[PBEsol ΔSCF on r2SCAN geometries] 2H-molybdenum disulfide, complex of a C-on-S substitution and a Cl-on-S substitution, 2H polytype, at the measured lattice, charge -1, atom: Cl with 3 Mo at 2.56 Å, 1 C at 2.81 Å and 8 S at 3.19 to 3.30 Å, part of the defect (remark: such values missed their lab check, which had only other elements): core-level Cl 2p binding-energy shift (relative to Cl on S's site at charge +1) = -1.71 eV
[PBEsol ΔSCF on r2SCAN geometries] cuprite cuprous oxide, complex of a Cl-on-O substitution and the H interstitial, charge 0, atom: Cl with 5 Cu at 2.19 to 2.77 Å, part of the defect (remark: such values missed their lab check, which had only other elements): core-level Cl 2p binding-energy shift (relative to Cl on O's site at charge +1) = -3.12 eV
[PBEsol ΔSCF on r2SCAN geometries] 4H-silicon carbide, complex of a Cl-on-C substitution and a P-on-Si substitution, 4H polytype, charge +2, on the C site with 4 Si at 1.89 Å and the Si site with 4 C at 1.89 to 1.90 Å, atom: Cl with 3 Si at 2.24 to 2.28 Å and 1 P at 2.74 Å, part of the defect (remark: such values missed their lab check, which had only other elements): core-level Cl 2p binding-energy shift (relative to Cl on C's site at charge +3) = -0.86 eV
[HSE06 ΔSCF on r2SCAN geometries] monoclinic zirconia, complex of a Cl-on-O substitution and a vacancy on the Zr sublattice, charge -1, on the O site with 3 Zr at 2.05 to 2.16 Å, atom: Cl with 1 O at 1.67 Å and 2 Zr at 2.94 to 3.25 Å, part of the defect (remark: such values missed their lab check, which had only other elements): core-level Cl 2p binding-energy shift (relative to Cl on O's site at charge +1) = 0.87 eV